1. Mg₃ZnSi₂O₈ in P3̄m1, Ga incorporated on the Si sublattice (GaSi), 1 out of 6: PBEsol+D3 (remark: doubtful: it includes the strain energy of another functional's geometry) substitution energy 5.18 eV
2. PtAg₂Cu₃ in Pmmm, Cd incorporated on the Ag sublattice (CdAg), 1 out of 12: r2SCAN+D3(BJ) substitution energy -0.54 eV